crystal, symmetry, system, theory, result
Mg4B6O13, "I-43m, #217", electrons as charge carriers, HSE06 + SOC, Seebeck coefficient at 900 K and a carrier concentration of 1e+18 cm⁻³ -576 μV/K; Seebeck coefficient at 900 K and a carrier concentration of 1e+19 cm⁻³ -379 μV/K; Seebeck coefficient at 900 K and a carrier concentration of 1e+20 cm⁻³ -191 μV/K; Seebeck coefficient at 900 K and a carrier concentration of 1e+21 cm⁻³ -56 μV/K
PtCuPS2, "Cmc2_1, #36", -, HSE06 + SOC, intrinsic σ/τ at 600 K 0.0054 ×10¹⁸ per Ω m s; intrinsic σ/τ at 900 K 0.11 ×10¹⁸ per Ω m s
orthorhombic perovskite RhPrO3, -, -, r2SCAN meta-GGA, average on-site harmonic force constant for praseodymium 209 N/m; average on-site harmonic force constant for rhodium 421 N/m; average on-site harmonic force constant for oxygen 186 N/m
Au2BaF8, "I-4, #82", -, r2SCAN meta-GGA, ΔEf -2.10 eV atom⁻¹